First-principles data

crystal & symmetry & case & experimental value & functional & remark & vacuum work function [eV] \\
\hline
rhombohedral Sc$_{2}$BiSe (10$\bar{1}$0) & R$\bar{3}$m & 6.9 Å slab & - & HSE06 & - & 3.87 \\
hexagonal Sc$_{2}$NS (11$\bar{2}$0) & P6$_{3}$/mmc & 6.6 Å slab & - & optPBE-vdW & - & 3.26 \\
tetragonal ordered Hf$_{0.25}$Zr$_{0.25}$Ti$_{0.5}$N (110) & P4mm & 11.0 Å slab & - & r2SCAN & - & 2.27 \\
TiTe$_{4}$ & - & film with its surfaces parallel to the (110) planes, approximately 14 Å thick, with Se on the outermost Te sites & - & r2SCAN & - & 4.72 \\
monoclinic Ca$_{2}$N$_{2}$I (010) & C2/c & 6.1 Å slab & - & LDA & - & 2.54 \\
Y$_{4}$PtIn$_{3}$ & - & film with its surfaces parallel to the (110) planes, approximately 10 Å thick, indexed in the ordered unit cell, with La on the outermost Y sites & - & HSE06 & doubtful: this k-mesh is coarse for a metal & 2.84 \\
Fe2CoAl & F-43m & (110) surface, 6.0 Å film & - & r2SCAN & - & 4.76 \\
monoclinic W$_{5}$Mo$_{4}$ (100) & C2/m & 4.7 Å slab & - & r2SCAN & - & 4.25 \\
orthorhombic HfGe (110) & Cmcm & 10.4 Å slab & - & r2SCAN & - & 3.18 \\
Cr$_{3}$Pd$_{2}$ & - & film with its surfaces parallel to the (110) planes, approximately 8 Å thick, with Ta on the outermost Cr sites & - & PBEsol & - & 4.65 \\
orthorhombic VNiSi (100) & Pnma & 8.9 Å slab & - & PBEsol+SOC & - & 4.83 \\
tetragonal LaNi$_{4}$Zn$_{2}$ (100) & I4/mmm & 9.3 Å slab & - & PBEsol & - & 4.14 \\
PtAg & R-3m & (0001) surface, 9.4 Å film & - & HSE06 & doubtful & 4.51 \\
NbP2 & C2/m & (110) surface, 9.0 Å film & - & vdW-DF3-opt2 & - & 5.22 \\
CeAl & - & film with its surfaces parallel to the (110) planes, thickness: approx. 9 Å & - & PBEsol & - & 3.02 \\
orthorhombic MgNb$_{2}$S$_{4}$ (001) & Pnnm & 8.4 Å slab & - & LDA & - & 4.52 \\
trigonal NbTi$_{2}$C$_{3}$ (10$\bar{1}$0) & P$\bar{3}$m1 & 10.7 Å slab & - & HSE06 & - & 4.10 \\
MgRh2Zn2 & - & (100) film, about 14 Å thick (on the ordered crystal's own axes), with Al for the outermost Zn & - & vdW-DF3-opt1 & - & 4.42 \\
rhombohedral LiRuO$_{3}$ (11$\bar{2}$0) & R$\bar{3}$c & 5.1 Å slab & - & PBEsol & - & 5.41 \\
IrRh2Pt & R-3m & (11-20) surface, 5.4 Å film & - & MS0 & - & 4.98 \\
Pd2Si & Fm-3m & (311) surface, 11.9 Å film & Pd2Si (P-62m): work function 5.1 eV (approximate mid-value of reported values) & HSE06 & - & 4.46 \\
hexagonal Fe$_{2}$Ge (10$\bar{1}$0) & P$\bar{6}$2m & 5.7 Å slab & - & r2SCAN & - & 4.64 \\
monoclinic YSc$_{5}$S$_{6}$ (010) & C2/m & 16.5 Å slab & - & HISS+SOC & - & 2.89 \\
Ti$_{3}$RhPt$_{2}$ & - & film with its surfaces parallel to the (110) planes, ~8 Å thick ({110} of the parent tetragonal lattice), outermost Pt replaced by Au & - & HISS & - & 4.48 \\
Ni2Sn3 & P63/mmc & (0001) surface, 6.2 Å film & - & HSE06 & doubtful & 3.74 \\
orthorhombic Ni$_{2}$GaGe$_{2}$ (100) & Pmmn & 8.0 Å slab & - & r2SCAN & - & 4.69 \\
monoclinic HfSnS$_{2}$Te$_{2}$ & P2/m & nanosheet, number of layers: 2 & - & HSE06+D3(BJ) & doubtful & 5.43 \\
rhombohedral VP$_{2}$S$_{6}$ & R3 & nanosheet, number of layers: 2 & - & r²SCAN+D3(BJ) & - & 6.17 \\
monoclinic Sr$_{2}$AgGe$_{2}$ (001) & C2/m & 9.8 Å slab & - & HSE06 & - & 3.09 \\
Ni7GaP2 & I4/mmm & (100) surface, 5.4 Å film & - & r²SCAN+rVV10 & - & 4.72 \\
orthorhombic ordered W$_{0.5}$Mo$_{0.5}$ (010) & Cmme & 8.9 Å slab & - & r2SCAN & - & 4.74 \\
tetragonal La$_{4}$YGa$_{5}$ (110) & P4/mmm & 10.3 Å slab & - & r²SCAN+SOC & - & 2.88 \\